First-principles data

I elimination from adsorbed cyclo[CH(SiI₂)CHCHCHCH] to cyclo[CH(SiI)CHCHCHCH]* and I* on the C54-TiSi₂(131) surface terminated by both Si and Ti (axes a < b < c) by rev-vdW-DF2 → Si-I distance in the transition state (breaking bond) 3.72 Å, magnitude of the transition state's imaginary frequency (rigid slab) 34 cm-1, net Bader charge on the adsorbate in the transition state -1.83 e, zero-point correction to the forward barrier 0.00 eV